DFT results

With DFT (LDA), we obtain for a sheet of WMoSTe3 (Pmc21) (1 layer) (remark: doubtful) an IP of 4.89 eV.

Calculations on the (010) Sr3As4 surface (Fdd2) (13.3 Å film) with HSE06@PBE yield a theoretical direct band gap of 1.321 eV.

Calculations on the (110) Na2S surface (Fm-3m) (6.8 Å film) with PBE+D3(BJ) yield an electron affinity (EA) of 2.43 eV.

With GFN1-xTB (tight binding), we obtain for ordered MoS1.25Te0.25Se0.5 (Pm) (remark: doubtful: it relaxed to a cell whose proportions differ from the given one's by over 8%) a bulk modulus K of 54 GPa.